compound	space group	system	theory	Al–Ga distance to the 4 nearest Ga neighbors [Å]	Al–Ga bond-stretching stiffness for each of the 4 Ga atoms closest to Al [eV/Å²]	Al–Sb distance to the 6 nearest Sb neighbors [Å]	Al–Sb bond-stretching stiffness for each of the 6 Sb atoms closest to Al [eV/Å²]
zinc blende gallium(III) antimonide	F-43m	aluminum interstitial (Al_i), net charge +1 e	DFT (r2SCAN)	2.79	2.2	3.10	1.1